Relaxed structures from a DFT study of the reaction O-AlCl2* + H2O → O-AlCl(OH)* + HCl (co-reactant's ligand exchange; following O-H* + AlCl3 → O-AlCl2* + HCl; the grafted Al is bonded to one O and one OH of the surface) on amorphous HfO2 with 6.7 OH per nm²

They can include metastable forms, forms that only their symmetry keeps from distorting, and reference structures, such as a clean host or a free molecule. Many lattices were held, and may come from another functional. Learned potentials proposed many of the starting structures, and made any amorphous part.

A slab (1 Al, 2 Cl, 15 H, 28 Hf and 64 O atoms), relaxed in r2SCAN+rVV10 with the first 49 atoms held:
110
Lattice="11.0452 0 0 -0.3012 10.8186 0 0 0 30" pbc="T T F"
H 3.936 6.808 6
O 4.147 7.473 6.655
H 0.503 1.544 7.021
H 2.618 3.776 7.005
O 1.034 0.885 7.479
O 1.971 3.436 7.627
H 6.892 8.544 7.691
O 1.544 9.102 7.87
O 9.528 8.735 8.066
Hf 3.057 7.979 8.209
H 4.377 10.627 8.22
O 2.018 6.307 8.3
O 4.565 9.685 8.312
O 6.901 8.257 8.61
Hf -0.088 9.996 8.559
O 10.165 4.413 8.75
Hf 2.333 1.742 8.914
O 4.261 1.958 8.916
Hf 1.026 4.792 8.981
H 6.879 6.044 8.958
O 9.872 0.572 9.287
O 6.962 5.309 9.578
O 7.571 2.533 9.751
Hf 8.725 8.243 9.782
O 1.72 0.124 9.932
Hf 5.617 9.168 10.042
O 1.548 3.061 10.13
Hf 8.717 4.309 10.109
O 3.958 7.954 10.117
Hf 5.618 2.347 10.356
O 9.403 6.454 10.389
O 10.53 9.066 10.431
O 5.564 0.263 10.567
Hf 8.797 1.012 10.78
O 7.66 9.826 10.836
O 0.983 5.385 10.872
O 5.046 4.194 10.951
O 6.887 7.56 10.973
O 9.74 2.813 11.216
Hf 6.206 5.764 11.69
O 1.466 8.172 11.661
Hf 0.733 10.249 11.7
Hf -0.152 6.857 11.828
Hf 0.517 3.438 11.92
O 7.726 4.499 11.956
O 4.279 2.079 12.061
O 6.846 1.814 12.203
Hf 3.387 7.977 12.179
O 5.192 9.052 12.168
O 9.966 0.167 12.259
O 0.985 1.478 12.338
O 4.163 6.112 12.327
Hf 5.189 0.307 12.638
O 10.295 5.036 12.591
O 2.793 10.159 12.571
Hf 4.016 4.006 12.742
O 9.415 8.1 12.785
Hf 7.378 8.661 12.765
O 2.083 3.856 13.166
O 6.759 6.856 13.443
O 6.692 10.44 13.51
Hf 7.479 3.136 13.614
O 5.757 4.238 13.598
O 0.449 9.912 13.729
O 0.418 6.869 13.897
Hf 10.782 1.06 13.983
O -0.082 3.149 14.233
O 8.848 1.715 14.262
O 3.087 8.091 14.275
O 4.42 0.19 14.521
Hf 10.202 5.159 14.576
Hf 10.147 8.599 14.736
O 8.266 4.695 14.817
Hf 2.244 10.113 14.752
H 5.771 4.871 14.882
O 7.983 8.769 14.865
O 3.184 5.189 14.996
H 4.698 7.959 15.011
O 1.581 1.225 15.065
O 6.538 1.864 15.055
Hf 7.92 0.127 15.161
Hf 1.833 3.328 15.16
O 3.881 2.886 15.355
Hf 1.899 6.8 15.376
O 9.638 10.535 15.397
Hf 7.402 6.703 15.485
O 9.484 6.841 15.557
O 5.498 8.056 15.58
O 0.739 5.057 15.817
O 5.85 5.268 15.831
O 1.023 8.621 15.842
Hf 4.937 1.333 16.097
H 5.173 8.251 16.476
Hf 4.167 4.631 16.724
O 3.163 10.649 16.689
O 6.611 0.072 16.817
O 3.033 6.449 17.145
O 2.333 3.606 17.255
O 7.276 6.996 17.406
H 6.171 10.135 17.412
H 2.663 10.555 17.506
O 5.059 2.826 17.617
H 1.656 4.172 17.646
H 3.236 7.019 17.898
H 5.822 2.936 18.191
O 5.126 5.427 18.538
Al 6.277 6.816 18.763
Cl 4.934 8.572 18.765
H 4.979 4.953 19.364
Cl 7.102 6.482 20.681

A slab (1 Al, 2 Cl, 15 H, 28 Hf and 64 O atoms), relaxed in r2SCAN+rVV10 with the first 49 atoms held:
110
Lattice="11.0452 0 0 -0.3012 10.8186 0 0 0 30" pbc="T T F"
H 3.936 6.808 6
O 4.147 7.473 6.655
H 0.503 1.544 7.021
H 2.618 3.776 7.005
O 1.034 0.885 7.479
O 1.971 3.436 7.627
H 6.892 8.544 7.691
O 1.544 9.102 7.87
O 9.528 8.735 8.066
Hf 3.057 7.979 8.209
H 4.377 10.627 8.22
O 2.018 6.307 8.3
O 4.565 9.685 8.312
O 6.901 8.257 8.61
Hf -0.088 9.996 8.559
O 10.165 4.413 8.75
Hf 2.333 1.742 8.914
O 4.261 1.958 8.916
Hf 1.026 4.792 8.981
H 6.879 6.044 8.958
O 9.872 0.572 9.287
O 6.962 5.309 9.578
O 7.571 2.533 9.751
Hf 8.725 8.243 9.782
O 1.72 0.124 9.932
Hf 5.617 9.168 10.042
O 1.548 3.061 10.13
Hf 8.717 4.309 10.109
O 3.958 7.954 10.117
Hf 5.618 2.347 10.356
O 9.403 6.454 10.389
O 10.53 9.066 10.431
O 5.564 0.263 10.567
Hf 8.797 1.012 10.78
O 7.66 9.826 10.836
O 0.983 5.385 10.872
O 5.046 4.194 10.951
O 6.887 7.56 10.973
O 9.74 2.813 11.216
Hf 6.206 5.764 11.69
O 1.466 8.172 11.661
Hf 0.733 10.249 11.7
Hf -0.152 6.857 11.828
Hf 0.517 3.438 11.92
O 7.726 4.499 11.956
O 4.279 2.079 12.061
O 6.846 1.814 12.203
Hf 3.387 7.977 12.179
O 5.192 9.052 12.168
O 9.966 0.156 12.249
O 0.984 1.474 12.337
O 4.17 6.109 12.325
O 2.797 10.159 12.545
Hf 5.18 0.302 12.634
O 10.296 5.036 12.587
Hf 4.019 4.003 12.755
O 9.403 8.089 12.795
Hf 7.365 8.702 12.766
O 2.082 3.854 13.162
O 6.731 6.891 13.474
Hf 7.481 3.116 13.623
O 5.773 4.239 13.596
O 6.663 10.452 13.553
O 0.454 9.901 13.722
O 0.406 6.864 13.903
Hf 10.779 1.054 13.97
O 10.956 3.148 14.216
O 3.031 8.119 14.249
O 8.847 1.694 14.252
O 4.365 0.263 14.49
Hf 10.232 5.146 14.571
Hf 10.161 8.583 14.734
Hf 2.249 10.091 14.736
O 8.286 4.691 14.81
H 5.779 4.914 14.845
O 7.952 8.759 14.863
O 3.198 5.207 14.962
O 1.549 1.232 15.074
O 6.563 1.874 15.131
Hf 7.925 0.138 15.232
Hf 1.837 3.313 15.151
O 3.884 2.904 15.308
Hf 7.465 6.684 15.406
Hf 1.924 6.815 15.365
O 9.663 10.501 15.377
O 9.504 6.825 15.605
O 0.76 5.044 15.808
O 5.853 5.347 15.783
O 1 8.612 15.852
Hf 4.907 1.331 16.092
Hf 4.176 4.663 16.681
O 3.122 10.661 16.667
O 6.083 10.663 16.686
H 5.829 9.797 17.044
O 3.017 6.443 17.139
O 6.902 7.405 17.131
O 2.37 3.603 17.237
H 9.625 0.656 17.325
O 8.723 1.007 17.288
H 2.725 10.414 17.507
O 5.1 2.871 17.58
H 1.701 4.171 17.638
H 3.247 7.045 17.864
H 8.229 0.614 18.019
H 5.936 3.022 18.033
O 5.169 5.504 18.453
Al 6.118 7.045 18.598
Cl 4.611 8.579 18.968
H 5.153 4.996 19.271
Cl 7.34 6.737 20.309

A slab (1 Al, 2 Cl, 15 H, 28 Hf and 64 O atoms), relaxed in r2SCAN+rVV10 with the first 49 atoms held:
110
Lattice="11.0452 0 0 -0.3012 10.8186 0 0 0 30" pbc="T T F"
H 3.936 6.808 6
O 4.147 7.473 6.655
H 0.503 1.544 7.021
H 2.618 3.776 7.005
O 1.034 0.885 7.479
O 1.971 3.436 7.627
H 6.892 8.544 7.691
O 1.544 9.102 7.87
O 9.528 8.735 8.066
Hf 3.057 7.979 8.209
H 4.377 10.627 8.22
O 2.018 6.307 8.3
O 4.565 9.685 8.312
O 6.901 8.257 8.61
Hf -0.088 9.996 8.559
O 10.165 4.413 8.75
Hf 2.333 1.742 8.914
O 4.261 1.958 8.916
Hf 1.026 4.792 8.981
H 6.879 6.044 8.958
O 9.872 0.572 9.287
O 6.962 5.309 9.578
O 7.571 2.533 9.751
Hf 8.725 8.243 9.782
O 1.72 0.124 9.932
Hf 5.617 9.168 10.042
O 1.548 3.061 10.13
Hf 8.717 4.309 10.109
O 3.958 7.954 10.117
Hf 5.618 2.347 10.356
O 9.403 6.454 10.389
O 10.53 9.066 10.431
O 5.564 0.263 10.567
Hf 8.797 1.012 10.78
O 7.66 9.826 10.836
O 0.983 5.385 10.872
O 5.046 4.194 10.951
O 6.887 7.56 10.973
O 9.74 2.813 11.216
Hf 6.206 5.764 11.69
O 1.466 8.172 11.661
Hf 0.733 10.249 11.7
Hf -0.152 6.857 11.828
Hf 0.517 3.438 11.92
O 7.726 4.499 11.956
O 4.279 2.079 12.061
O 6.846 1.814 12.203
Hf 3.387 7.977 12.179
O 5.192 9.052 12.168
O 9.942 0.169 12.255
O 0.975 1.474 12.329
O 4.171 6.111 12.329
O 2.795 10.164 12.537
Hf 5.186 0.303 12.64
O 10.289 5.041 12.577
Hf 4.024 4 12.766
O 9.4 8.095 12.799
Hf 7.37 8.698 12.765
O 2.08 3.876 13.158
O 6.74 6.879 13.463
Hf 7.473 3.093 13.637
O 5.781 4.257 13.603
O 6.669 10.437 13.601
O 0.449 9.9 13.713
O 0.404 6.864 13.899
Hf 10.745 1.058 13.967
O 10.935 3.155 14.186
O 3.017 8.131 14.25
O 8.818 1.688 14.363
O 4.364 0.238 14.491
Hf 10.23 5.148 14.558
Hf 10.156 8.596 14.745
Hf 2.235 10.096 14.73
O 8.281 4.692 14.814
H 5.768 4.932 14.84
O 7.924 8.714 14.866
O 3.189 5.264 14.958
O 1.53 1.247 15.058
O 6.515 1.885 15.095
Hf 1.812 3.311 15.129
O 3.865 2.959 15.228
Hf 7.901 0.064 15.303
O 9.641 10.502 15.302
Hf 7.479 6.645 15.377
Hf 1.902 6.833 15.362
O 9.508 6.817 15.597
O 0.749 5.038 15.801
O 5.839 5.375 15.784
O 0.985 8.63 15.851
Hf 4.851 1.386 16.057
Hf 4.142 4.706 16.663
O 3.072 10.715 16.663
O 6.337 0.042 16.763
O 2.368 3.597 17.209
O 2.98 6.461 17.157
O 7.032 7.355 17.185
H 7.843 8.763 17.342
H 5.823 10.091 17.316
O 8.295 9.663 17.352
H 2.562 10.605 17.47
O 5.044 2.916 17.551
H 1.683 4.145 17.613
H 3.205 7.065 17.879
H 5.87 3.03 18.03
H 8.178 10.004 18.245
O 5.15 5.528 18.448
Al 6.15 7.02 18.614
Cl 4.732 8.649 18.899
H 5.101 5.015 19.261
Cl 7.316 6.712 20.36

A slab (1 Al, 1 Cl, 14 H, 28 Hf and 64 O atoms), relaxed in r2SCAN+rVV10 with the first 49 atoms held:
108
Lattice="11.0452 0 0 -0.3012 10.8186 0 0 0 30" pbc="T T F"
H 3.936 6.808 6
O 4.147 7.473 6.655
H 0.503 1.544 7.021
H 2.618 3.776 7.005
O 1.034 0.885 7.479
O 1.971 3.436 7.627
H 6.892 8.544 7.691
O 1.544 9.102 7.87
O 9.528 8.735 8.066
Hf 3.057 7.979 8.209
H 4.377 10.627 8.22
O 2.018 6.307 8.3
O 4.565 9.685 8.312
O 6.901 8.257 8.61
Hf -0.088 9.996 8.559
O 10.165 4.413 8.75
Hf 2.333 1.742 8.914
O 4.261 1.958 8.916
Hf 1.026 4.792 8.981
H 6.879 6.044 8.958
O 9.872 0.572 9.287
O 6.962 5.309 9.578
O 7.571 2.533 9.751
Hf 8.725 8.243 9.782
O 1.72 0.124 9.932
Hf 5.617 9.168 10.042
O 1.548 3.061 10.13
Hf 8.717 4.309 10.109
O 3.958 7.954 10.117
Hf 5.618 2.347 10.356
O 9.403 6.454 10.389
O 10.53 9.066 10.431
O 5.564 0.263 10.567
Hf 8.797 1.012 10.78
O 7.66 9.826 10.836
O 0.983 5.385 10.872
O 5.046 4.194 10.951
O 6.887 7.56 10.973
O 9.74 2.813 11.216
Hf 6.206 5.764 11.69
O 1.466 8.172 11.661
Hf 0.733 10.249 11.7
Hf -0.152 6.857 11.828
Hf 0.517 3.438 11.92
O 7.726 4.499 11.956
O 4.279 2.079 12.061
O 6.846 1.814 12.203
Hf 3.387 7.977 12.179
O 5.192 9.052 12.168
O 9.963 0.158 12.262
O 0.981 1.472 12.341
O 4.169 6.109 12.321
Hf 5.156 0.303 12.626
O 10.301 5.03 12.593
O 2.802 10.161 12.55
Hf 7.376 8.69 12.75
Hf 4.014 4.011 12.751
O 9.409 8.089 12.791
O 2.084 3.828 13.164
O 6.734 6.884 13.469
O 6.666 10.45 13.511
Hf 7.481 3.123 13.62
O 5.764 4.228 13.6
O 0.462 9.907 13.733
O 0.399 6.865 13.901
Hf 10.798 1.054 13.992
O 8.86 1.712 14.246
O -0.074 3.146 14.248
O 3.05 8.118 14.246
O 4.371 0.303 14.486
Hf 10.231 5.151 14.58
Hf 10.17 8.591 14.745
O 8.285 4.693 14.811
O 7.948 8.763 14.832
Hf 2.266 10.097 14.758
H 5.779 4.915 14.853
O 3.205 5.164 14.95
Hf 7.922 0.126 15.148
O 1.591 1.215 15.085
O 6.583 1.862 15.129
Hf 1.853 3.319 15.173
O 3.891 2.876 15.385
Hf 7.444 6.708 15.407
Hf 1.943 6.806 15.358
O 9.636 10.514 15.388
O 9.487 6.835 15.609
O 0.767 5.059 15.811
O 5.852 5.354 15.783
O 1.012 8.6 15.841
Hf 4.942 1.309 16.124
Hf 4.185 4.654 16.702
O 3.243 10.575 16.707
O 6.256 10.726 16.737
O 3.042 6.464 17.11
O 6.788 7.518 17.064
H 6.119 9.835 17.099
O 2.363 3.646 17.26
H 3.392 9.892 17.379
O 5.122 2.87 17.598
H 1.695 4.222 17.65
H 3.364 7.156 17.736
H 5.905 2.987 18.143
O 5.175 5.56 18.432
O 4.444 8.341 18.45
Al 5.852 7.255 18.47
H 5.235 5.104 19.277
H 4.172 8.63 19.327
Cl 6.815 7.36 20.371

A slab (1 Al, 1 Cl, 14 H, 28 Hf and 64 O atoms), relaxed in r2SCAN+rVV10 with the first 49 atoms held:
108
Lattice="11.0452 0 0 -0.3012 10.8186 0 0 0 30" pbc="T T F"
H 3.936 6.808 6
O 4.147 7.473 6.655
H 0.503 1.544 7.021
H 2.618 3.776 7.005
O 1.034 0.885 7.479
O 1.971 3.436 7.627
H 6.892 8.544 7.691
O 1.544 9.102 7.87
O 9.528 8.735 8.066
Hf 3.057 7.979 8.209
H 4.377 10.627 8.22
O 2.018 6.307 8.3
O 4.565 9.685 8.312
O 6.901 8.257 8.61
Hf -0.088 9.996 8.559
O 10.165 4.413 8.75
Hf 2.333 1.742 8.914
O 4.261 1.958 8.916
Hf 1.026 4.792 8.981
H 6.879 6.044 8.958
O 9.872 0.572 9.287
O 6.962 5.309 9.578
O 7.571 2.533 9.751
Hf 8.725 8.243 9.782
O 1.72 0.124 9.932
Hf 5.617 9.168 10.042
O 1.548 3.061 10.13
Hf 8.717 4.309 10.109
O 3.958 7.954 10.117
Hf 5.618 2.347 10.356
O 9.403 6.454 10.389
O 10.53 9.066 10.431
O 5.564 0.263 10.567
Hf 8.797 1.012 10.78
O 7.66 9.826 10.836
O 0.983 5.385 10.872
O 5.046 4.194 10.951
O 6.887 7.56 10.973
O 9.74 2.813 11.216
Hf 6.206 5.764 11.69
O 1.466 8.172 11.661
Hf 0.733 10.249 11.7
Hf -0.152 6.857 11.828
Hf 0.517 3.438 11.92
O 7.726 4.499 11.956
O 4.279 2.079 12.061
O 6.846 1.814 12.203
Hf 3.387 7.977 12.179
O 5.192 9.052 12.168
O 9.964 0.157 12.26
O 0.983 1.47 12.337
O 4.17 6.111 12.318
Hf 5.158 0.302 12.633
O 10.297 5.032 12.591
O 2.802 10.171 12.562
Hf 7.38 8.691 12.745
Hf 4.019 4.013 12.758
O 9.411 8.09 12.786
O 2.087 3.833 13.151
O 6.735 6.888 13.469
O 6.682 10.457 13.492
Hf 7.487 3.133 13.609
O 5.774 4.244 13.596
O 0.461 9.905 13.727
O 0.393 6.867 13.905
Hf 10.796 1.055 13.985
O 8.864 1.72 14.243
O -0.072 3.146 14.228
O 3.043 8.105 14.246
O 4.433 0.18 14.537
Hf 10.226 5.154 14.578
Hf 10.167 8.591 14.74
O 8.285 4.693 14.813
O 7.957 8.773 14.822
Hf 2.262 10.079 14.752
H 5.78 4.926 14.856
O 3.207 5.163 14.936
Hf 7.929 0.131 15.134
O 1.584 1.213 15.077
O 6.577 1.872 15.103
Hf 1.851 3.312 15.151
O 3.9 2.865 15.327
Hf 7.438 6.719 15.408
Hf 1.94 6.795 15.369
O 9.641 10.519 15.385
O 9.484 6.839 15.609
O 0.766 5.043 15.801
O 5.845 5.365 15.786
O 1.018 8.612 15.838
Hf 4.95 1.335 16.102
Hf 4.171 4.672 16.702
O 3.168 10.638 16.735
O 6.272 10.731 16.723
O 6.778 7.575 17.034
O 2.983 6.409 17.127
H 6.218 9.818 17.057
O 2.369 3.6 17.232
H 2.546 10.711 17.469
O 5.095 2.871 17.59
H 1.704 4.172 17.638
H 3.374 7.136 17.719
H 4.16 9.02 17.866
H 5.83 2.988 18.198
O 5.185 5.581 18.409
Al 5.811 7.303 18.431
O 4.311 8.209 18.364
H 5.163 5.187 19.287
Cl 6.827 7.452 20.291

A slab (1 Al, 1 Cl, 14 H, 28 Hf and 64 O atoms), relaxed in r2SCAN+rVV10 with the first 49 atoms held:
108
Lattice="11.0452 0 0 -0.3012 10.8186 0 0 0 30" pbc="T T F"
H 3.936 6.808 6
O 4.146 7.474 6.655
H 0.503 1.544 7.021
H 2.618 3.776 7.006
O 1.034 0.885 7.479
O 1.971 3.436 7.627
H 6.892 8.544 7.691
O 1.544 9.102 7.87
O 9.528 8.735 8.066
Hf 3.057 7.979 8.209
H 4.377 10.627 8.22
O 2.018 6.307 8.3
O 4.565 9.685 8.312
O 6.901 8.256 8.61
Hf -0.088 9.996 8.558
O 10.165 4.413 8.75
Hf 2.333 1.742 8.914
O 4.261 1.958 8.916
Hf 1.026 4.792 8.981
H 6.879 6.044 8.958
O 9.872 0.572 9.287
O 6.962 5.309 9.578
O 7.57 2.533 9.751
Hf 8.725 8.243 9.782
O 1.72 0.124 9.932
Hf 5.617 9.168 10.042
O 1.548 3.061 10.13
Hf 8.717 4.309 10.109
O 3.958 7.954 10.117
Hf 5.618 2.347 10.356
O 9.403 6.454 10.39
O 10.53 9.066 10.431
O 5.564 0.263 10.567
Hf 8.797 1.012 10.78
O 7.66 9.826 10.836
O 0.983 5.385 10.872
O 5.046 4.194 10.951
O 6.887 7.56 10.973
O 9.74 2.813 11.216
Hf 6.206 5.764 11.69
O 1.466 8.172 11.661
Hf 0.732 10.249 11.7
Hf -0.152 6.857 11.828
Hf 0.517 3.438 11.92
O 7.726 4.499 11.956
O 4.279 2.08 12.061
O 6.846 1.814 12.203
Hf 3.387 7.977 12.179
O 5.192 9.052 12.168
O 9.96 0.16 12.26
O 0.977 1.473 12.337
O 4.168 6.11 12.32
Hf 5.161 0.303 12.629
O 10.299 5.034 12.591
O 2.798 10.17 12.551
Hf 4.017 4.011 12.754
O 9.409 8.089 12.796
Hf 7.375 8.683 12.753
O 2.084 3.836 13.158
O 6.734 6.88 13.467
O 6.678 10.45 13.507
Hf 7.487 3.126 13.614
O 5.772 4.237 13.592
O 0.453 9.908 13.729
O 0.41 6.867 13.903
Hf 10.788 1.056 13.987
O -0.078 3.151 14.236
O 3.041 8.115 14.243
O 8.855 1.711 14.258
O 4.41 0.219 14.513
Hf 10.243 5.155 14.578
Hf 10.167 8.593 14.746
Hf 2.257 10.093 14.749
O 8.296 4.693 14.813
H 5.775 4.923 14.836
O 7.941 8.754 14.844
O 3.201 5.176 14.947
O 1.574 1.227 15.066
O 6.572 1.869 15.109
Hf 7.912 0.121 15.155
Hf 1.85 3.319 15.159
O 3.896 2.882 15.333
Hf 7.466 6.688 15.412
Hf 1.951 6.812 15.372
O 9.628 10.514 15.389
O 9.507 6.834 15.607
O 0.773 5.057 15.816
O 5.85 5.353 15.772
O 1.013 8.616 15.846
Hf 4.934 1.327 16.103
Hf 4.19 4.662 16.691
O 3.15 10.661 16.68
O 6.234 10.748 16.743
O 3.078 6.475 17.115
O 6.903 7.413 17.127
H 6.041 9.884 17.144
O 2.375 3.629 17.245
H 2.708 10.45 17.506
O 5.096 2.856 17.591
H 1.702 4.201 17.636
H 3.457 7.165 17.721
H 5.879 2.989 18.133
O 5.226 5.483 18.432
Al 5.956 7.155 18.525
O 4.57 8.241 18.491
H 5.161 5.048 19.288
H 4.275 8.579 19.34
Cl 6.917 7.191 20.43

A slab (1 Al, 1 Cl, 14 H, 28 Hf and 64 O atoms), relaxed in r2SCAN+rVV10 with the first 49 atoms held:
108
Lattice="11.0452 0 0 -0.3012 10.8186 0 0 0 30" pbc="T T F"
H 3.936 6.808 6
O 4.146 7.474 6.655
H 0.503 1.544 7.021
H 2.618 3.776 7.006
O 1.034 0.885 7.479
O 1.971 3.436 7.627
H 6.892 8.544 7.691
O 1.544 9.102 7.87
O 9.528 8.735 8.066
Hf 3.057 7.979 8.209
H 4.377 10.627 8.22
O 2.018 6.307 8.3
O 4.565 9.685 8.312
O 6.901 8.256 8.61
Hf -0.088 9.996 8.558
O 10.165 4.413 8.75
Hf 2.333 1.742 8.914
O 4.261 1.958 8.916
Hf 1.026 4.792 8.981
H 6.879 6.044 8.958
O 9.872 0.572 9.287
O 6.962 5.309 9.578
O 7.57 2.533 9.751
Hf 8.725 8.243 9.782
O 1.72 0.124 9.932
Hf 5.617 9.168 10.042
O 1.548 3.061 10.13
Hf 8.717 4.309 10.109
O 3.958 7.954 10.117
Hf 5.618 2.347 10.356
O 9.403 6.454 10.39
O 10.53 9.066 10.431
O 5.564 0.263 10.567
Hf 8.797 1.012 10.78
O 7.66 9.826 10.836
O 0.983 5.385 10.872
O 5.046 4.194 10.951
O 6.887 7.56 10.973
O 9.74 2.813 11.216
Hf 6.206 5.764 11.69
O 1.466 8.172 11.661
Hf 0.732 10.249 11.7
Hf -0.152 6.857 11.828
Hf 0.517 3.438 11.92
O 7.726 4.499 11.956
O 4.279 2.08 12.061
O 6.846 1.814 12.203
Hf 3.387 7.977 12.179
O 5.192 9.052 12.168
O 9.96 0.161 12.26
O 0.978 1.474 12.337
O 4.166 6.11 12.32
Hf 5.162 0.302 12.631
O 10.296 5.034 12.586
O 2.798 10.172 12.552
Hf 4.018 4.01 12.752
O 9.408 8.09 12.799
Hf 7.372 8.677 12.757
O 2.084 3.848 13.161
O 6.733 6.877 13.466
O 6.679 10.447 13.51
Hf 7.481 3.126 13.613
O 5.771 4.243 13.59
O 0.451 9.907 13.73
O 0.414 6.863 13.898
Hf 10.785 1.056 13.985
O -0.079 3.149 14.226
O 3.036 8.117 14.243
O 8.852 1.712 14.264
O 4.409 0.215 14.515
Hf 10.24 5.148 14.572
Hf 10.162 8.596 14.746
O 8.294 4.691 14.818
H 5.764 4.934 14.84
Hf 2.256 10.094 14.751
O 7.934 8.748 14.856
O 3.199 5.191 14.965
O 1.57 1.228 15.064
O 6.559 1.868 15.088
Hf 7.908 0.124 15.159
Hf 1.849 3.318 15.159
O 3.896 2.89 15.33
Hf 7.477 6.676 15.419
Hf 1.934 6.813 15.361
O 9.623 10.514 15.388
O 9.519 6.83 15.597
O 0.766 5.049 15.811
O 5.843 5.36 15.776
O 1.008 8.616 15.848
Hf 4.931 1.333 16.103
Hf 4.186 4.663 16.7
O 3.145 10.673 16.68
O 6.249 10.794 16.762
O 3.029 6.454 17.133
O 2.371 3.617 17.243
O 6.99 7.334 17.176
H 6.058 9.975 17.251
H 2.718 10.479 17.52
O 5.098 2.864 17.587
H 1.699 4.186 17.638
H 3.289 7.072 17.835
H 5.863 2.973 18.159
O 5.156 5.501 18.455
Al 6.166 7.009 18.639
Cl 4.706 8.633 18.892
H 5.151 5.021 19.29
O 6.979 6.604 20.088
H 7.474 7.217 20.627
